Compound & Space group & Case & Theory & Remark & Result \\
\hline
LiScTaCoCu$_{2}$Al$_{3}$ & #6 & +1.6% biaxial strain in the (001) plane & PET-MAD-S 1.6 (machine-learned potential) & - & E(ε) − E(0) 3.712 meV/atom; average in-plane normal stress (+ tensile, − compressive) 2.395 GPa \\
TaW3Se8 & Pmm2 & -0.8% biaxial strain in the (010) plane & rev-vdW-DF2 & - & E(ε) − E(0) 1.851 meV/atom; average in-plane normal stress (+ tensile, − compressive) -1.764 GPa \\
chalcopyrite ZnGeP$_{2}$ & - & -0.5% biaxial strain in the (110) plane & PET-OMat-S (machine-learned potential) & - & E(ε) − E(0) 0.495 meV/atom; average in-plane normal stress (+ tensile, − compressive) -0.821 GPa \\
C$_{2}$Cl$_{4}$N$_{3}$P & #63 & -1.5% biaxial strain in the (010) plane & DFT (LDA) & - & E(ε) − E(0) 0.812 meV/atom; average in-plane normal stress (+ tensile, − compressive) -0.519 GPa \\
α-NiMoO4 & C2/m & +0.8% biaxial strain in the (001) plane & MACE-MPA-0 (machine-learned potential) & - & E(ε) − E(0) 0.808 meV/atom; average in-plane normal stress (+ tensile, − compressive) 1.278 GPa \\
B20 CrGe & #198 & -3% biaxial strain in the (001) plane, other dimensions held & rSCAN & doubtful & E(ε) − E(0) 27.25 meV/atom; average in-plane normal stress (+ tensile, − compressive) -11.26 GPa \\
SnTaO$_{3}$ & #5 & +1.6% biaxial strain in the (100) plane & DFT-PBEsol & - & E(ε) − E(0) 1.963 meV/atom; average in-plane normal stress (+ tensile, − compressive) 1.581 GPa \\
Pd$_{8}$AuGe$_{2}$ & #12 & +3% biaxial strain in the (001) plane, other dimensions held & DFT-PBEsol & doubtful: two programs disagree under PBEsol & E(ε) − E(0) 27.80 meV/atom \\
NaAuO$_{2}$ & #63 & +2% uniaxial strain along [010] & PET-OMat-S (machine-learned potential) & - & E(ε) − E(0) 1.586 meV/atom; uniaxial stress (tension positive) 1.591 GPa \\
Mg3Hg2STe4 & R3m & +1% uniaxial strain along [1-100] & PET-OMat-S (machine-learned potential) & - & E(ε) − E(0) 0.425 meV/atom; uniaxial stress (tension positive) 0.390 GPa \\
vacancy-ordered double perovskite Cs$_{2}$PtI$_{6}$ & - & -0.75% biaxial strain in the (111) plane & PET-MAD-S 1.6 (machine-learned potential) & - & E(ε) − E(0) 0.350 meV/atom; average in-plane normal stress (+ tensile, − compressive) -0.179 GPa \\
Nb3B4 & Immm & +1.5% shear strain between [010] and [100] & SevenNet-0 (machine-learned potential) & - & E(ε) − E(0) 0.725 meV/atom; τ 1.471 GPa \\
HgGeSe & #31 & +3.6% biaxial strain in the (001) plane & DFT (LDA) & doubtful & E(ε) − E(0) 14.52 meV/atom \\
tetragonal MoGe$_{2}$ & - & +2.4% biaxial strain in the (100) plane, other dimensions held & PET-OMat-S (machine-learned potential) & - & E(ε) − E(0) 18.15 meV/atom; average in-plane normal stress (+ tensile, − compressive) 7.436 GPa \\
TiNb$_{3}$Ga$_{4}$ & #25 & +3% biaxial strain in the (001) plane & PET-MAD-S 1.6 (machine-learned potential) & - & E(ε) − E(0) 24.35 meV/atom; average in-plane normal stress (+ tensile, − compressive) 7.598 GPa \\
Cd4Pd2GaAl & P-6m2 & -1.2% biaxial strain in the (0001) plane & DFT-PBEsol & doubtful & E(ε) − E(0) 3.282 meV/atom \\
Hg$_{5}$SeTe$_{4}$ & #119 & +5.4% shear strain between [001] and [110] & DFT (r2SCAN) & - & E(ε) − E(0) 6.089 meV/atom; τ 1.058 GPa \\
scheelite LuVO$_{4}$ & - & +2.4% uniaxial strain along [100] & DFT-PBEsol & - & E(ε) − E(0) 3.081 meV/atom; uniaxial stress (tension positive) 3.880 GPa \\
Sr$_{3}$Ge$_{2}$O$_{7}$ & #139 & -3% uniaxial strain along [110] & MACE-MPA-0 (machine-learned potential) & - & E(ε) − E(0) 8.982 meV/atom; uniaxial stress (tension positive) -7.804 GPa \\
InGaP2 & P3m1 & +0.75% biaxial strain in the (0001) plane & GFN1-xTB (tight binding) & - & E(ε) − E(0) 1.146 meV/atom; average in-plane normal stress (+ tensile, − compressive) 1.039 GPa \\
InSiTe$_{3}$ & - & 2D sheet, -1.5% biaxial strain in its plane & DFT (LDA) & - & E(ε) − E(0) 4.932 meV/atom; mean in-plane 2D stress (positive = tensile) -1.181 N/m \\
Ag$_{4}$Ge$_{2}$S$_{4}$TeSe & #8 & +2% biaxial strain in the (001) plane & DFT-PBEsol & - & E(ε) − E(0) 4.570 meV/atom; average in-plane normal stress (+ tensile, − compressive) 1.653 GPa \\
Au2Pb & Fd-3m & -1.5% biaxial strain in the (001) plane & AM05 & - & E(ε) − E(0) 3.659 meV/atom; average in-plane normal stress (+ tensile, − compressive) -1.410 GPa \\
InSe & #12 & -0.5% biaxial strain in the (100) plane & HSE06+D3 & - & E(ε) − E(0) 0.221 meV/atom; average in-plane normal stress (+ tensile, − compressive) -0.228 GPa \\